## heavily B-doped Si₃Ge (P-4m2) with 1.04% substitution on the Si sublattice (3.8×10²⁰ cm⁻³), ordered alloy, periodic array of neutral dopants, site beside 4 Si, at the undoped r2SCAN lattice, site symmetry -42m, no spin-orbit coupling
LAK on r2SCAN geometries results
remark: not checked against measurements; another form is close in energy, and other methods may prefer it
energy of the conduction-band valley at fractional position 0.33 along the Γ→Z line relative to the conduction-band minimum, undoped host: 0.156 eV
shift on doping of the conduction valley located 0.33 of the way from Γ to Z relative to the conduction band minimum: 0.017 eV

## heavily Te-doped Si₃Ge (P-4m2) with 1.04% substitution on the Si sublattice (3.8×10²⁰ cm⁻³), ordered alloy, periodic array of neutral dopants, site beside 2 Si and 2 Ge, at the undoped r2SCAN lattice, site symmetry mm2, no spin-orbit coupling
TASK on r2SCAN geometries results
remark: not checked against measurements; another form is close in energy, and other methods may prefer it
energy of the conduction-band valley at fractional position 0.33 along the Γ→Z line relative to the conduction-band minimum, undoped host: 0.254 eV
shift on doping of the conduction valley located 0.33 of the way from Γ to Z relative to the conduction band minimum: -0.054 eV